Calculated properties

diamond cubic Si (Fd-3m), interstitial Fe next to interstitial H, charge +1, spin 1, about Cs symmetry, nucleus: Si with 4 Si at 2.36 to 2.37 Å, 3.04 Å from the atom with the most spin
functional: DD-PBE0 on HSE06 geometries
remark: the isotropic part lacks core polarization
Si-29 contact hyperfine constant: -10.5 MHz
anisotropic ²⁹Si hyperfine constant b (A∥ = a + 2b): -1.23 MHz